HISS predicts that a (001)-oriented surface of monoclinic KAuI₄ [P2₁/c] (6.8 Å film) has a calculated smallest direct gap of 1.827 eV. DFT (PBEsol) predicts that tetragonal Cs₂HgF₄ [I4/mmm] has a calculated smallest direct gap of 3.354 eV. HSE12s gives the (010) surface of ScAlO3 [P21/m] (9.7 Å film) a calculated smallest direct gap of 5.266 eV. HSE06 hybrid DFT gives a 2D sheet of trigonal SnZnSSe [P3m1] (1 layer) a calculated smallest direct gap of 2.849 eV and a hole mass (harmonic mean over directions) of 1.913 m_e.